| formula | symmetry | system | functional | remark | result |
|---|---|---|---|---|---|
| Ag3PO4 | R3c | neutral H at an interstitial site, 32-atom cell, from the pure elements | PBEsol | - | E_f 0.11 eV |
| Ga5AlAs3Sb3 | Cm | neutral F at an interstitial site, 36-atom cell | r2SCAN | - | displacement d_max of the most displaced host atom 0.440 angstrom |
| Ca2Pd3AuSi4 | P-4m2 | In substituting for Au, 1 in 4 | rVV10 | doubtful: it includes the strain energy of another functional's geometry | energy of substitution 0.95 eV |
| UFeC2 | P4/nmm | Zr at the U position, 1 in 8 | r2SCAN | - | energy of substitution -0.75 eV |
| ordered Cd0.875Zn0.125Se0.125Te0.875 | R3m | neutral Te-on-Cd antisite defect (site 3 of 7), 48-atom cell, from the pure elements | HSE06 | doubtful: it includes the strain energy of another functional's geometry | E_f 2.68 eV |
| ordered InP0.75Sb0.25 | R3m | neutral Sb-site vacancy, 32-atom cell, from the pure elements | r2SCAN | doubtful | E_f 1.79 eV |
| ordered Rb1.5Li0.5AgBi | Pm | - | HSE06 | - | computed VBM–CBM gap 1.02 eV |
| Pt2Ni12Si7 | P-6 | Co substituting for Ni (site 4 of 4), 4.17% Co | SOGGA | - | electronic density of states near the Fermi level (within about 0.4 eV) 0.476 states/eV per atom; near-E_F spin polarization -4.64 %; total spin moment m_s of the cell 0.680 μB; max. atomic spin moment m_s 0.547 μB |